- N3 Nb1 Ta1 Ti1 (P-6m2), uniaxial strain ε = +2% along [11-20]: DFT (PBE) calculated band gap 0.00 eV
- δ-iron monoselenide: DFT (PBE) lattice constant a 3.827 Å, lattice constant c 5.019 Å, density 7.032 g/cm³, mean distance to the nearest neighbour 2.525 Å, shortest distance from Fe to its first shell of neighbours 2.510 Å, longest distance from Fe to its first shell of neighbours 2.541 Å; vs measured: a = 3.64, c = 5.96 Å (NiAs type), density = 6.7 g/cm³ (hexagonal, 298 K)